Simulation summary

At the level of a mean-field microkinetic model on optB88-vdW//rev-vdW-DF2 (worse than guessing on published processes), the Pt(acac)2/(CH3)2NNH2 thermal ALD process for Pt on Pt(111) (doses: 10 Pa for 2 s then 100 Pa for 10 s, with 5 s purges, acac: acetylacetonate) (remark: this model missed its lab check; the model has no sink for the precursor's carbon, so any that stays limits growth; self-limited growth, with solid C favoured) shows a net Pt deposition per ALD cycle at 300 °C of 2.0 atoms/nm².